PBE predicts that a NbC(110) slab (F-43m, cubic) (3.4 Å film) has a density of electronic states g(E) within roughly 0.2 eV on either side of the Fermi level of 1.023 states/eV per atom. LDA gives a L11 PtCu(11-20) slab (R-3m, rhombohedral) (8.2 Å film) a density of electronic states g(E) within roughly 0.2 eV on either side of the Fermi level of 0.839 states/eV per atom. PBE+D3(BJ) predicts that the (001) surface of Ba2CuO3 (Immm) (6.5 Å film) (remark: doubtful) has a density of electronic states g(E) within roughly 0.2 eV on either side of the Fermi level of 0.109 states/eV per atom. rev-vdW-DF2 gives an YP(001) slab (Fm-3m, cubic) (16.8 Å film) a density of electronic states g(E) within roughly 0.2 eV on either side of the Fermi level of 0.092 states/eV per atom. LDA predicts that a Ti3CN2(10-10) slab (P-3m1, trigonal) (10.4 Å film) has a density of electronic states g(E) within roughly 0.2 eV on either side of the Fermi level of 0.385 states/eV per atom. LDA predicts that the (110) surface of KFe2S3 (Cmcm) (20.0 Å film) (remark: doubtful) has a density of electronic states g(E) within roughly 0.2 eV on either side of the Fermi level of 0.586 states/eV per atom. PW91 gives a (001) film of WMo2 (about 13 Å thick ({110} on the underlying cubic axes), with Co for the outermost Mo) a density of electronic states g(E) within roughly 0.2 eV on either side of the Fermi level of 1.081 states/eV per atom, a spin polarisation of the electronic states near the Fermi level of -33.57 % and a maximum local spin moment of 1.120 Bohr magnetons. PBE predicts that the (100) surface of Pd3Fe (Pmmn) (8.9 Å film) has a density of electronic states g(E) within roughly 0.2 eV on either side of the Fermi level of 0.839 states/eV per atom, a spin polarisation of the electronic states near the Fermi level of -50.82 % and a maximum local spin moment of 3.369 Bohr magnetons.